| Crystal | Symmetry | System | Theory | Result |
|---|---|---|---|---|
| BiSb3S3Te3 | R3m | -3% uniaxial strain along [100], other dimensions held | PBE+D3(BJ) | energy relative to the unstrained cell 7.152 meV/atom; uniaxial stress, positive in tension -2.819 GPa |
| ordered Sn0.5Ge0.25Si0.25 | Pmm2, orthorhombic | +2% equibiaxial strain in (001) | PBE | calculated band gap 0.00 eV |
| Pb3Si5C4 | P3m1 | - | PBEsol | volume 17.0 Å³ per atom |
| Ba2MoO6Pb | P4/mmm, tetragonal | - | MACE-MPA-0 (machine-learned potential) | lowest optical phonon at the zone centre (negative if imaginary) -67.64 cm⁻¹ |